DFT (r2SCAN) gives an O atom (bonded to 1 In, 1 Ga and 2 Zn; to 1 In, 1 Ga and 1 Zn without the defect; 3.74 Å from the defect) at interstitial H (charge -1; as a hydroxyl; nearest metals Zn at 2.4 Å, Zn at 2.5 Å, Ga at 2.5 Å, Zn at 2.9 Å and Zn at 3.1 Å) in a-InGaZnO₄ (cooling rate 270 K/ps) (remark: such values missed their lab check; a learned potential made the glass; metals trap two of the electrons, and in HSE06 such forms are almost never as stable as charge +1) a quadrupole coupling C_Q of ¹⁷O of 1.82 MHz and a field-gradient asymmetry η of 0.77.